Relaxed structures from a DFT study of a neutral Pb atom on Si's site in clean Si(001)-2×1, strained by −3.0% in its plane

They can include metastable forms and reference structures, such as a clean host or a free molecule. Learned potentials proposed many of the starting structures, and made any amorphous part.

A slab (H32PbSi223), relaxed in r2SCAN+rVV10 with the first 64 atoms held:
256
Lattice="14.9135 0 0 0 14.9135 0 0 0 32.5" pbc="T T F"
H 1.111 1.864 6
H 2.618 1.864 6
H 4.839 1.864 6
H 6.346 1.864 6
H 8.568 1.864 6
H 10.074 1.864 6
H 12.296 1.864 6
H 13.803 1.864 6
H 1.111 5.593 6
H 2.618 5.593 6
H 4.839 5.593 6
H 6.346 5.593 6
H 8.568 5.593 6
H 10.074 5.593 6
H 12.296 5.593 6
H 13.803 5.593 6
H 1.111 9.321 6
H 2.618 9.321 6
H 4.839 9.321 6
H 6.346 9.321 6
H 8.568 9.321 6
H 10.074 9.321 6
H 12.296 9.321 6
H 13.803 9.321 6
H 1.111 13.049 6
H 2.618 13.049 6
H 4.839 13.049 6
H 6.346 13.049 6
H 8.568 13.049 6
H 10.074 13.049 6
H 12.296 13.049 6
H 13.803 13.049 6
Si 0 1.864 6.993
Si 3.728 1.864 6.993
Si 7.457 1.864 6.993
Si 11.185 1.864 6.993
Si 0 5.593 6.993
Si 3.728 5.593 6.993
Si 7.457 5.593 6.993
Si 11.185 5.593 6.993
Si 0 9.321 6.993
Si 3.728 9.321 6.993
Si 7.457 9.321 6.993
Si 11.185 9.321 6.993
Si 0 13.049 6.993
Si 3.728 13.049 6.993
Si 7.457 13.049 6.993
Si 11.185 13.049 6.993
Si 0 0 8.38
Si 3.728 0 8.38
Si 7.457 0 8.38
Si 11.185 0 8.38
Si 0 3.728 8.38
Si 3.728 3.728 8.38
Si 7.457 3.728 8.38
Si 11.185 3.728 8.38
Si 0 7.457 8.38
Si 3.728 7.457 8.38
Si 7.457 7.457 8.38
Si 11.185 7.457 8.38
Si 0 11.185 8.38
Si 3.728 11.185 8.38
Si 7.457 11.185 8.38
Si 11.185 11.185 8.38
Si 1.865 -0.001 9.764
Si 5.593 -0.001 9.771
Si 9.321 0 9.764
Si 13.049 0 9.771
Si 1.864 3.73 9.764
Si 5.593 3.729 9.771
Si 9.321 3.729 9.764
Si 13.049 3.728 9.771
Si 1.864 7.456 9.765
Si 5.593 7.456 9.771
Si 9.321 7.457 9.764
Si 13.049 7.456 9.772
Si 1.864 11.188 9.766
Si 5.593 11.185 9.771
Si 9.321 11.185 9.764
Si 13.049 11.184 9.771
Si 1.866 1.865 11.147
Si 9.321 1.864 11.148
Si 9.32 5.592 11.149
Si 1.865 9.321 11.148
Si 9.321 9.321 11.149
Si 9.319 13.05 11.149
Si 5.594 1.864 11.161
Si 13.048 1.864 11.162
Si 1.864 5.593 11.152
Si 5.593 5.592 11.163
Si 13.049 5.592 11.164
Si 5.594 9.32 11.162
Si 13.049 9.32 11.163
Si 5.593 13.049 11.163
Si 13.048 13.049 11.162
Si 1.863 13.052 11.155
Si 0.009 1.864 12.541
Si 3.722 1.864 12.542
Si 7.465 1.864 12.544
Si 11.176 1.865 12.545
Si 0.006 5.591 12.548
Si 3.722 5.592 12.547
Si 7.465 5.591 12.546
Si 11.176 5.593 12.545
Si 0.009 9.32 12.544
Si 3.722 9.32 12.543
Si 7.465 9.32 12.545
Si 11.177 9.322 12.546
Si 3.723 13.05 12.549
Si 7.464 13.049 12.547
Si 0.003 13.052 12.549
Si 11.175 13.052 12.544
Si 0.002 0.006 13.936
Si 3.716 0.003 13.935
Si 7.466 0.001 13.935
Si 11.165 0.002 13.934
Si 0.016 3.723 13.934
Si 3.721 3.725 13.934
Si 7.475 3.726 13.935
Si 11.174 3.729 13.935
Si 0.007 7.457 13.935
Si 3.713 7.458 13.934
Si 7.466 7.456 13.934
Si 11.166 7.457 13.935
Si 0.019 11.184 13.933
Si 3.724 11.182 13.935
Si 7.476 11.184 13.935
Si 11.175 11.188 13.932
Si 5.592 0.005 15.303
Si 13.037 0.02 15.303
Si 1.87 3.719 15.347
Si 5.599 3.723 15.299
Si 13.052 3.729 15.297
Si 1.86 7.452 15.345
Si 5.59 7.456 15.299
Si 13.041 7.463 15.299
Si 1.873 11.18 15.346
Si 5.602 11.18 15.302
Si 13.053 11.192 15.294
Si 1.859 14.907 15.341
Si 9.315 0.003 15.352
Si 9.325 3.727 15.353
Si 9.315 7.456 15.351
Si 9.327 11.186 15.35
Si 1.857 1.851 16.743
Si 5.599 1.867 16.691
Si 13.019 1.881 16.698
Si 1.864 5.584 16.74
Si 5.592 5.588 16.674
Si 13.051 5.594 16.672
Si 1.864 9.315 16.744
Si 5.602 9.316 16.686
Si 13.037 9.331 16.677
Si 1.877 13.045 16.743
Si 5.597 13.049 16.675
Si 9.324 13.051 16.748
Si 13.064 13.062 16.665
Si 9.318 1.865 16.757
Si 9.319 5.592 16.752
Si 9.323 9.321 16.75
Si 3.757 1.831 18.096
Si 7.429 1.869 18.125
Si 11.191 1.899 18.147
Si 14.866 1.862 18.092
Si 3.762 5.57 18.096
Si 7.415 5.585 18.104
Si 11.225 5.599 18.097
Si 14.88 5.591 18.094
Si 3.765 9.302 18.097
Si 7.433 9.315 18.116
Si 11.214 9.331 18.114
Si 14.871 9.329 18.089
Si 3.773 13.034 18.105
Si 7.421 13.046 18.101
Si 11.237 13.073 18.082
Si 14.893 13.054 18.092
Si 11.267 0.005 19.498
Si 14.89 0.002 19.484
Si 3.74 3.695 19.474
Si 7.379 3.738 19.521
Si 14.814 3.724 19.478
Si 11.161 3.782 19.542
Si 3.803 7.433 19.482
Si 7.44 7.441 19.499
Si 11.271 7.453 19.492
Si 14.87 7.463 19.47
Si 3.775 11.163 19.487
Si 7.388 11.187 19.499
Si 11.234 11.222 19.473
Si 14.85 11.192 19.481
Si 3.823 14.891 19.506
Si 7.429 14.905 19.497
Si 1.874 7.466 20.748
Si 1.896 0.001 20.772
Si 9.349 0.031 20.778
Si 1.817 3.707 20.755
Si 9.364 7.471 20.785
Si 1.853 11.176 20.765
Si 9.32 11.27 20.758
Si 9.247 3.876 20.878
Si 13.092 -0.001 20.979
Si 5.536 3.659 20.969
Si 13.007 3.737 20.976
Si 5.622 7.433 20.968
Si 13.084 7.454 20.983
Si 5.572 11.148 20.989
Si 13.035 11.202 20.963
Si 5.641 14.878 21.007
Si 9.337 1.924 22.1
Si 1.773 5.59 22.084
Si 1.883 9.314 22.143
Si 9.365 9.386 22.06
Si 1.876 13.043 22.126
Si 1.875 1.861 22.156
Si 9.323 13.1 22.197
Si 5.457 5.54 22.328
Si 9.266 5.736 22.342
Si 5.608 1.824 22.44
Si 13.064 1.87 22.387
Si 13.029 5.588 22.414
Si 5.61 9.272 22.408
Si 13.077 9.339 22.376
Si 5.613 12.999 22.427
Si 13.06 13.05 22.408
Si 11.102 1.783 23.648
Si 3.527 5.675 23.614
Si 11.12 9.242 23.637
Si 7.627 9.289 23.591
Si 3.651 1.704 23.734
Si 7.62 1.782 23.659
Si 0.089 1.981 23.706
Si 0.061 5.473 23.691
Si 3.659 9.152 23.71
Si 0.101 9.442 23.694
Si 0.108 12.929 23.685
Si 3.64 13.122 23.689
Si 11.126 13.195 23.736
Si 11.132 5.749 23.782
Si 7.53 12.753 23.777
Si 2.702 3.682 24.425
Pb 7.118 5.248 24.38
Si 8.598 7.333 24.376
Si 0.984 7.45 24.432
Si 2.745 11.136 24.44
Si 10.204 11.201 24.423
Si 8.513 14.71 24.392
Si 0.996 14.912 24.444
Si 10.226 3.742 24.485
Si 10.685 0.05 25.237
Si 0.512 3.731 25.234
Si 3.188 7.389 25.215
Si 8.02 10.973 25.228
Si 0.546 11.183 25.23
Si 3.193 14.861 25.24
Si 10.758 7.548 25.272
Si 8.214 3.149 25.54

A slab (H32PbSi223), relaxed in r2SCAN+rVV10 with the first 64 atoms held:
256
Lattice="14.9135 0 0 0 14.9135 0 0 0 32.5" pbc="T T F"
H 1.111 1.864 6
H 2.618 1.864 6
H 4.839 1.864 6
H 6.346 1.864 6
H 8.568 1.864 6
H 10.074 1.864 6
H 12.296 1.864 6
H 13.803 1.864 6
H 1.111 5.593 6
H 2.618 5.593 6
H 4.839 5.593 6
H 6.346 5.593 6
H 8.568 5.593 6
H 10.074 5.593 6
H 12.296 5.593 6
H 13.803 5.593 6
H 1.111 9.321 6
H 2.618 9.321 6
H 4.839 9.321 6
H 6.346 9.321 6
H 8.568 9.321 6
H 10.074 9.321 6
H 12.296 9.321 6
H 13.803 9.321 6
H 1.111 13.049 6
H 2.618 13.049 6
H 4.839 13.049 6
H 6.346 13.049 6
H 8.568 13.049 6
H 10.074 13.049 6
H 12.296 13.049 6
H 13.803 13.049 6
Si 0 1.864 6.993
Si 3.728 1.864 6.993
Si 7.457 1.864 6.993
Si 11.185 1.864 6.993
Si 0 5.593 6.993
Si 3.728 5.593 6.993
Si 7.457 5.593 6.993
Si 11.185 5.593 6.993
Si 0 9.321 6.993
Si 3.728 9.321 6.993
Si 7.457 9.321 6.993
Si 11.185 9.321 6.993
Si 0 13.049 6.993
Si 3.728 13.049 6.993
Si 7.457 13.049 6.993
Si 11.185 13.049 6.993
Si 0 0 8.38
Si 3.728 0 8.38
Si 7.457 0 8.38
Si 11.185 0 8.38
Si 0 3.728 8.38
Si 3.728 3.728 8.38
Si 7.457 3.728 8.38
Si 11.185 3.728 8.38
Si 0 7.457 8.38
Si 3.728 7.457 8.38
Si 7.457 7.457 8.38
Si 11.185 7.457 8.38
Si 0 11.185 8.38
Si 3.728 11.185 8.38
Si 7.457 11.185 8.38
Si 11.185 11.185 8.38
Si 1.864 -0.001 9.765
Si 5.593 0 9.771
Si 9.321 0 9.764
Si 13.05 0 9.771
Si 1.864 3.729 9.764
Si 5.593 3.729 9.771
Si 9.321 3.729 9.764
Si 13.049 3.729 9.772
Si 1.864 7.456 9.764
Si 5.593 7.456 9.771
Si 9.321 7.457 9.764
Si 13.05 7.456 9.772
Si 1.864 11.187 9.766
Si 5.593 11.185 9.771
Si 9.321 11.185 9.764
Si 13.049 11.185 9.771
Si 1.865 1.864 11.148
Si 9.322 1.864 11.149
Si 9.321 5.593 11.149
Si 1.865 9.321 11.148
Si 9.321 9.321 11.149
Si 9.319 13.05 11.149
Si 5.594 1.865 11.162
Si 13.05 1.864 11.163
Si 1.863 5.593 11.151
Si 5.593 5.593 11.163
Si 13.049 5.593 11.164
Si 5.594 9.321 11.162
Si 13.049 9.32 11.163
Si 1.861 13.049 11.155
Si 5.593 13.049 11.163
Si 13.048 13.049 11.162
Si 0.009 1.865 12.544
Si 3.722 1.864 12.543
Si 7.466 1.864 12.544
Si 11.177 1.865 12.545
Si 0.007 5.592 12.548
Si 3.721 5.593 12.545
Si 7.465 5.592 12.546
Si 11.176 5.593 12.545
Si 0.009 9.319 12.544
Si 3.722 9.321 12.543
Si 7.465 9.32 12.545
Si 11.177 9.321 12.545
Si 3.722 13.05 12.547
Si 7.464 13.049 12.547
Si 11.176 13.05 12.543
Si 0.002 13.049 12.551
Si 0.008 0.004 13.937
Si 3.717 0.003 13.935
Si 7.468 0.001 13.935
Si 11.168 0 13.933
Si 0.015 3.727 13.937
Si 3.719 3.728 13.932
Si 7.476 3.727 13.934
Si 11.175 3.729 13.934
Si 0.008 7.458 13.937
Si 3.713 7.458 13.934
Si 7.467 7.456 13.935
Si 11.166 7.457 13.935
Si 0.013 11.18 13.937
Si 3.721 11.183 13.934
Si 7.475 11.183 13.935
Si 11.174 11.187 13.931
Si 5.593 0.003 15.302
Si 9.318 0.001 15.35
Si 13.042 0.011 15.299
Si 1.87 3.727 15.348
Si 5.597 3.726 15.295
Si 13.05 3.73 15.301
Si 1.861 7.458 15.348
Si 5.589 7.457 15.299
Si 13.041 7.458 15.3
Si 1.869 11.186 15.345
Si 5.599 11.181 15.299
Si 9.327 11.185 15.349
Si 13.047 11.178 15.3
Si 1.864 14.911 15.346
Si 9.326 3.729 15.351
Si 9.315 7.456 15.352
Si 1.861 1.86 16.744
Si 5.599 1.868 16.684
Si 13.031 1.873 16.69
Si 1.863 5.593 16.745
Si 5.592 5.589 16.674
Si 13.045 5.594 16.68
Si 1.857 9.324 16.745
Si 5.594 9.318 16.683
Si 13.024 9.316 16.689
Si 1.882 13.048 16.747
Si 5.602 13.047 16.675
Si 9.328 13.049 16.747
Si 13.069 13.052 16.662
Si 9.325 1.864 16.751
Si 9.321 5.592 16.752
Si 9.319 9.321 16.751
Si 3.763 1.852 18.097
Si 7.432 1.867 18.109
Si 11.205 1.885 18.133
Si 14.872 1.864 18.094
Si 3.764 5.59 18.098
Si 7.417 5.589 18.101
Si 11.218 5.596 18.11
Si 14.877 5.592 18.097
Si 3.758 9.324 18.097
Si 7.425 9.322 18.109
Si 11.198 9.301 18.133
Si 14.864 9.327 18.093
Si 3.782 13.042 18.107
Si 7.427 13.044 18.102
Si 11.244 13.055 18.078
Si 14.896 13.053 18.093
Si 14.898 0.002 19.484
Si 3.745 3.719 19.477
Si 7.392 3.733 19.503
Si 14.816 3.725 19.481
Si 11.186 3.76 19.532
Si 11.213 7.429 19.539
Si 3.782 7.459 19.481
Si 7.417 7.451 19.489
Si 14.844 7.463 19.475
Si 3.791 11.179 19.501
Si 7.396 11.186 19.502
Si 11.246 11.202 19.471
Si 14.859 11.192 19.482
Si 3.826 14.907 19.497
Si 7.439 14.909 19.487
Si 11.288 14.905 19.482
Si 1.852 7.466 20.747
Si 1.906 0 20.77
Si 1.821 3.713 20.756
Si 9.287 7.408 20.846
Si 1.863 11.182 20.768
Si 9.333 11.215 20.754
Si 9.37 14.901 20.753
Si 9.265 3.795 20.854
Si 13.102 0.002 20.978
Si 5.557 3.705 20.958
Si 13.016 3.735 20.991
Si 13.057 7.45 20.994
Si 5.604 7.482 20.958
Si 5.592 11.173 21.01
Si 13.046 11.198 20.965
Si 5.645 14.902 20.99
Si 1.891 1.862 22.147
Si 9.439 1.856 22.096
Si 1.751 5.594 22.09
Si 1.887 9.316 22.134
Si 9.365 9.349 22.097
Si 1.89 13.046 22.135
Si 9.35 13.058 22.16
Si 5.462 5.593 22.307
Si 5.605 1.863 22.405
Si 13.07 1.862 22.402
Si 9.252 5.607 22.359
Si 12.986 5.593 22.431
Si 5.635 9.301 22.439
Si 13.082 9.338 22.382
Si 5.63 13.045 22.432
Si 13.079 13.051 22.401
Si 7.624 1.801 23.607
Si 3.528 5.709 23.594
Si 3.664 1.734 23.723
Si 11.133 1.861 23.71
Si 0.107 1.978 23.698
Si 0.034 5.471 23.699
Si 3.658 9.178 23.701
Si 11.137 9.228 23.667
Si 0.113 9.437 23.691
Si 7.642 9.429 23.669
Si 0.12 12.929 23.693
Si 7.582 12.895 23.743
Si 3.659 13.151 23.7
Si 11.14 13.18 23.711
Si 11.071 5.599 23.81
Si 1.011 0 24.447
Si 2.718 3.715 24.414
Si 0.983 7.439 24.434
Si 2.757 11.165 24.444
Si 10.225 11.202 24.449
Si 8.615 14.825 24.435
Si 8.797 3.585 24.511
Pb 7.054 5.537 24.451
Si 8.693 7.551 24.513
Si 10.792 0.051 25.219
Si 0.529 3.729 25.227
Si 10.961 3.684 25.239
Si 3.194 7.41 25.208
Si 0.557 11.181 25.229
Si 3.212 14.894 25.24
Si 10.873 7.486 25.259
Si 8.029 11.146 25.257

A slab (H32PbSi223), relaxed in r2SCAN+rVV10 with the first 64 atoms held:
256
Lattice="14.9135 0 0 0 14.9135 0 0 0 32.5" pbc="T T F"
H 1.111 1.864 6
H 2.618 1.864 6
H 4.839 1.864 6
H 6.346 1.864 6
H 8.568 1.864 6
H 10.074 1.864 6
H 12.296 1.864 6
H 13.803 1.864 6
H 1.111 5.593 6
H 2.618 5.593 6
H 4.839 5.593 6
H 6.346 5.593 6
H 8.568 5.593 6
H 10.074 5.593 6
H 12.296 5.593 6
H 13.803 5.593 6
H 1.111 9.321 6
H 2.618 9.321 6
H 4.839 9.321 6
H 6.346 9.321 6
H 8.568 9.321 6
H 10.074 9.321 6
H 12.296 9.321 6
H 13.803 9.321 6
H 1.111 13.049 6
H 2.618 13.049 6
H 4.839 13.049 6
H 6.346 13.049 6
H 8.568 13.049 6
H 10.074 13.049 6
H 12.296 13.049 6
H 13.803 13.049 6
Si 0 1.864 6.993
Si 3.728 1.864 6.993
Si 7.457 1.864 6.993
Si 11.185 1.864 6.993
Si 0 5.593 6.993
Si 3.728 5.593 6.993
Si 7.457 5.593 6.993
Si 11.185 5.593 6.993
Si 0 9.321 6.993
Si 3.728 9.321 6.993
Si 7.457 9.321 6.993
Si 11.185 9.321 6.993
Si 0 13.049 6.993
Si 3.728 13.049 6.993
Si 7.457 13.049 6.993
Si 11.185 13.049 6.993
Si 0 0 8.38
Si 3.728 0 8.38
Si 7.457 0 8.38
Si 11.185 0 8.38
Si 0 3.728 8.38
Si 3.728 3.728 8.38
Si 7.457 3.728 8.38
Si 11.185 3.728 8.38
Si 0 7.457 8.38
Si 3.728 7.457 8.38
Si 7.457 7.457 8.38
Si 11.185 7.457 8.38
Si 0 11.185 8.38
Si 3.728 11.185 8.38
Si 7.457 11.185 8.38
Si 11.185 11.185 8.38
Si 1.864 -0.001 9.765
Si 5.593 0 9.771
Si 9.321 -0.001 9.765
Si 13.05 0.002 9.77
Si 1.864 3.729 9.765
Si 5.592 3.729 9.771
Si 9.321 3.729 9.765
Si 13.049 3.729 9.771
Si 1.864 7.456 9.765
Si 5.593 7.456 9.771
Si 9.321 7.456 9.765
Si 13.05 7.456 9.771
Si 1.864 11.186 9.765
Si 5.592 11.185 9.771
Si 9.321 11.186 9.765
Si 13.049 11.183 9.77
Si 1.864 1.864 11.149
Si 9.321 1.864 11.149
Si 1.864 9.321 11.149
Si 9.321 9.321 11.149
Si 5.593 1.865 11.162
Si 13.049 1.865 11.163
Si 1.864 5.593 11.151
Si 5.593 5.593 11.164
Si 9.321 5.593 11.151
Si 13.049 5.593 11.163
Si 5.592 9.32 11.162
Si 13.049 9.32 11.164
Si 1.864 13.049 11.152
Si 5.593 13.049 11.162
Si 9.321 13.049 11.152
Si 13.049 13.049 11.157
Si 0.008 1.865 12.545
Si 3.721 1.865 12.544
Si 7.464 1.864 12.544
Si 11.177 1.865 12.546
Si 0.007 5.592 12.547
Si 3.721 5.593 12.547
Si 7.464 5.592 12.547
Si 11.178 5.594 12.547
Si 0.008 9.32 12.546
Si 3.721 9.321 12.544
Si 7.464 9.32 12.544
Si 11.177 9.321 12.545
Si 0.002 13.048 12.543
Si 7.463 13.048 12.546
Si 3.723 13.05 12.546
Si 11.183 13.051 12.543
Si 3.714 0.002 13.935
Si 7.464 0.001 13.933
Si 11.172 0 13.934
Si 0.017 3.728 13.937
Si 3.72 3.728 13.935
Si 7.473 3.726 13.936
Si 11.176 3.729 13.936
Si 0.009 7.456 13.936
Si 3.712 7.459 13.936
Si 7.465 7.457 13.935
Si 11.168 7.458 13.937
Si 0.013 11.185 13.934
Si 3.722 11.184 13.933
Si 7.471 11.183 13.935
Si 11.18 11.187 13.931
Si 0.005 14.912 13.931
Si 5.589 0.004 15.303
Si 13.046 0.007 15.304
Si 5.597 3.725 15.3
Si 13.054 3.727 15.302
Si 5.588 7.46 15.3
Si 13.045 7.458 15.302
Si 1.868 11.189 15.342
Si 5.596 11.182 15.303
Si 9.329 11.191 15.341
Si 13.053 11.178 15.304
Si 1.856 14.908 15.341
Si 9.317 14.91 15.342
Si 1.871 3.727 15.35
Si 9.325 3.729 15.35
Si 1.86 7.457 15.351
Si 9.315 7.458 15.35
Si 1.855 1.854 16.738
Si 5.593 1.866 16.689
Si 9.328 1.857 16.74
Si 13.048 1.87 16.693
Si 5.593 5.593 16.674
Si 13.049 5.593 16.679
Si 1.857 9.328 16.74
Si 5.592 9.319 16.689
Si 9.33 9.331 16.738
Si 13.05 9.315 16.694
Si 1.873 13.049 16.746
Si 5.593 13.049 16.679
Si 13.049 13.049 16.671
Si 9.312 13.05 16.746
Si 1.868 5.592 16.751
Si 9.317 5.593 16.75
Si 3.747 1.845 18.095
Si 7.437 1.86 18.098
Si 11.214 1.866 18.115
Si 14.883 1.873 18.114
Si 3.77 5.591 18.105
Si 7.415 5.594 18.105
Si 11.218 5.593 18.101
Si 14.88 5.592 18.101
Si 3.748 9.325 18.099
Si 7.439 9.34 18.095
Si 11.215 9.312 18.114
Si 14.885 9.319 18.115
Si 3.77 13.049 18.11
Si 14.883 13.046 18.088
Si 7.415 13.05 18.11
Si 11.216 13.052 18.088
Si 7.413 0.002 19.499
Si 3.737 3.711 19.472
Si 7.399 3.723 19.487
Si 11.206 3.739 19.5
Si 14.843 3.743 19.508
Si 11.255 7.442 19.508
Si 14.893 7.446 19.5
Si 3.786 7.462 19.487
Si 7.448 7.475 19.472
Si 3.772 11.183 19.499
Si 7.375 11.191 19.51
Si 11.216 11.194 19.478
Si 14.845 11.195 19.491
Si 3.811 14.908 19.51
Si 11.254 14.904 19.491
Si 14.882 14.905 19.478
Si 9.335 -0.001 20.775
Si 1.846 3.745 20.802
Si 9.294 3.761 20.807
Si 1.891 7.425 20.807
Si 9.339 7.44 20.801
Si 1.85 11.186 20.776
Si 9.304 11.201 20.772
Si 1.881 14.898 20.772
Si 5.557 3.596 20.907
Si 5.629 7.59 20.907
Si 13.015 3.734 20.982
Si 13.083 7.451 20.982
Si 5.562 11.196 21.016
Si 13.019 11.202 20.964
Si 5.623 14.902 21.015
Si 13.079 14.897 20.964
Si 1.85 1.855 22.122
Si 9.316 1.871 22.13
Si 1.869 9.314 22.13
Si 9.335 9.33 22.122
Si 1.841 5.582 22.23
Si 9.345 5.604 22.23
Si 1.867 13.044 22.161
Si 9.319 13.056 22.16
Si 5.589 1.846 22.443
Si 13.043 1.847 22.369
Si 13.05 5.592 22.42
Si 5.597 9.34 22.444
Si 13.055 9.338 22.369
Si 5.593 13.049 22.439
Si 13.049 13.049 22.412
Pb 5.593 5.593 22.563
Si 3.591 1.823 23.694
Si 11.099 1.77 23.656
Si 0.068 1.93 23.664
Si 7.574 1.95 23.712
Si 3.611 9.236 23.712
Si 11.117 9.255 23.665
Si 0.086 9.415 23.656
Si 7.594 9.363 23.694
Si 0.083 12.895 23.716
Si 7.546 12.882 23.732
Si 3.639 13.217 23.732
Si 11.102 13.204 23.715
Si 0.039 5.431 23.754
Si 11.147 5.754 23.753
Si 7.744 5.396 23.976
Si 3.443 5.789 23.977
Si 2.72 11.234 24.443
Si 10.203 11.22 24.448
Si 0.984 14.879 24.446
Si 8.466 14.866 24.442
Si 2.596 3.747 24.547
Si 10.273 3.748 24.496
Si 0.912 7.437 24.495
Si 8.59 7.439 24.547
Si 10.663 0.046 25.231
Si 3.178 0.064 25.241
Si 0.523 11.138 25.231
Si 8.008 11.122 25.241
Si 0.386 3.64 25.262
Si 10.8 7.544 25.262
Si 8.126 3.573 25.384
Si 3.059 7.613 25.384
